First-principles data

## AgCuIn2S4 (space group I-42m, #121)
r2SCAN results
electrons per atom (filled shells, In 5p): 1.5
electrons per atom (filled shells, S 3p): 4.8
band centre from the valence band top (filled shells, S 3p): -3.70 eV

## HfPd6In5 (space group Cmmm, #65)
r2SCAN results
electrons per atom (filled shells, In 5p): 2.2
band centre from the Fermi level (filled shells, In 5p): -3.74 eV

## ScMgAu2Al2 (space group P-3m1)
r2SCAN results
formation energy: -0.65 eV per atom

## Cs2CuPuI6 (space group C2/m)
r2SCAN+U results
field gradient Vzz (Cs): -1.42 ×10²¹ V/m²
field gradient's asymmetry (Cs): 0.75
quadrupole coupling size (Cs): 0.118 MHz
highest NQR line (Cs): 0.024 MHz
field gradient Vzz (Cu): -6.62 ×10²¹ V/m²
field gradient's asymmetry (Cu): 0.37

## Ag2HgGeSe4 (space group I-42m, #121)
r2SCAN+rVV10 results
interband ε2 (3 eV): 4.9
interband ε2 (5 eV): 6.7

## Ta2Pd4Pt (space group C2/m, #12)
r2SCAN results
states at the Fermi level: 0.49 per eV per atom

## SrLa2Sn2 (space group P4/mbm, #127)
r2SCAN results
electrons per atom (filled shells, Sn 5p): 3.2
band centre from the Fermi level (filled shells, Sn 5p): -1.80 eV

## nickel trialuminide (space group Cmcm, #63)
r2SCAN results
states at the Fermi level per eV per atom of its element (Ni 3d): 0.28
states at the Fermi level per eV per atom of its element (Al 3p): 0.20

## ScMg2Zn9 (space group R-3m, #166)
r2SCAN results
interband ε2 (0.5 eV): 81
interband ε2 (0.75 eV): 54
interband ε2 (1 eV): 40
interband ε2 (1.25 eV): 39
interband ε2 (1.5 eV): 33
interband ε2 (2 eV): 35

## C2H4K2N8O2 (space group P21/c, #14)
r2SCAN+rVV10 results
electron density of states mass: 8.2 m_e
effective density of conduction states at 300 K: 5.9e+20 per cm³
distance to the next conduction band: 0.00 eV
hole mass: 7.0 m_e
hole density of states mass: 9.0 m_e
effective density of valence states at 300 K: 6.8e+20 per cm³

## cupric oxide (space group I4/m, #87)
r2SCAN+U results
formation energy: -0.74 eV per atom
experimental value: CuO (C2/c): formation enthalpy -0.814 eV/atom (298 K)

## La12AlSi5 (space group Immm, #71)
r2SCAN results
interband ε2 (0.5 eV): 66
interband ε2 (0.75 eV): 46
interband ε2 (1 eV): 37
interband ε2 (1.25 eV): 34
interband ε2 (1.5 eV): 28
interband ε2 (2 eV): 20

## MgIr4Al3 (space group P4/mmm)
r2SCAN results
states at the Fermi level: 0.13 per eV per atom

## FeCo4Ga3 (space group P4/mmm, #123)
r2SCAN results
shear modulus: 97.8 GPa
Young's modulus: 250 GPa
Poisson ratio: 0.28
density: 8.93 g/cm³
hydrostatic bulk modulus: 187 GPa
universal anisotropy index: 0.66

## Cu2P3O9 (space group C2/m, #12)
r2SCAN+U results
states at the Fermi level: 0.29 per eV per atom

## Hf4Co2Bi5 (space group P2/m, #10)
r2SCAN+rVV10 results
mean Bader basin volume (Hf): 16.5 Å³
mean Bader basin volume (Co): 15.8 Å³
mean Bader basin volume (Bi): 39.6 Å³

## HfNiCuAl (space group P63mc, #186)
r2SCAN results
mean Bader charge (Hf): 1.63 e
mean Bader charge (Ni): -1.86 e
mean Bader charge (Cu): -1.29 e
mean Bader charge (Al): 1.52 e

## La2Co5B4 (space group Fmmm, #69)
r2SCAN results
formation energy: -0.35 eV per atom

## Mn(PO4)F (space group P-1)
r2SCAN+U shifted to the HSE06 gap results
refractive index at 589 nm (at 48° from a): 2.24
refractive index at 589 nm (at 33° from b): 2.44
refractive index at 589 nm (at 16° from c): 2.77

## Mg2CrTaO6 (space group P21/m, #11)
r2SCAN+U results
elastic constant (C44): 87.2 GPa
elastic constant (C55): 115 GPa
elastic constant (C66): 98.5 GPa
elastic constant (C15): 4.9 GPa
elastic constant (C25): 1.0 GPa
elastic constant (C35): 1.2 GPa

## CuAg7 (space group R-3m, #166)
r2SCAN results
width of hyperbolic range: 0.00 eV
mean interband ε2 from 800 to 2500 nm: 1.6

## Pt3Zn8 (space group C2/m)
r2SCAN results
unscreened plasma energy of free electrons: 5.91 eV
least unscreened plasma energy over polarisations: 4.72 eV
lowest plasmon: 15.38 eV
plasmonic quality −ε1/ε2 at 633 nm: 0.13
sunlight absorbed by an opaque piece: 35 %
daylight through a 10 nm film: 26 %

## CrMoO4 (space group C2/c, #15)
r2SCAN+U results
formation energy: -1.95 eV per atom

## KCdMnBr5 (space group C2/c, #15)
r2SCAN+U+rVV10 results
hole mass (at 6° from [101]): 2.5 m_e
hole mass (at 2° from [10−1]): 9.3 m_e
hole mass (along b): 14 m_e